monoclinic Y$_{3}$Pt$_{2}$Cd$_{4}$ (C2/m, No. 12)
functional: PET-OMAD-S (machine-learned potential)
energy of formation: -0.7 eV/atom

Cu2CeSi2 (I4/mmm, no. 139)
functional: r²SCAN
energy of formation: -0.6 eV/atom

tetragonal CaTiS$_{3}$ (I4/mcm, No. 140)
functional: MACE-MPA-0 (machine-learned potential)
energy of formation: -1.5 eV/atom

orthorhombic Sc$_{3}$Au$_{3}$Zn$_{2}$Sn (Amm2, No. 38)
functional: r2SCAN+D3(BJ)+SOC
remark: doubtful: it includes the strain energy of another functional's geometry
energy of formation: -0.8 eV/atom